First-principles data

Sc2GaIn3N6 in Cm, -2% biaxial strain in the (100) plane; PBEsol (remark: doubtful); directional harmonic mean hole mass ⟨1/mh*⟩⁻¹ 0.476 m₀